Calculated properties

r2SCAN+rVV10 predicts that the reaction BH3(g) → BH2* + H* (dissociative adsorption) at the two atoms of one dimer (bare Si and bare Si) on clean strained-Si (001) surface (2×1, −1.5% in-plane strain) (2.29 nm² cell) has a TS distance between the B and Si atoms that become bonded of 1.97 Å, a TS distance between the H and Si atoms that become bonded of 1.52 Å, a TS bond length of the B–H bond that is cleaved of 1.91 Å and a lower limit of the transition-state imaginary frequency of 293 1/cm.